Task: estimate the DFT-PBEsol result for CuInSiS4 in I-4 (on the lattice of CuInSiSe4).
Answer: computed smallest direct gap 1.082 eV